Calculated properties

Within r2SCAN, the TaB/Si(110) interface is found to have an interfacial energy of 1.65 J m⁻².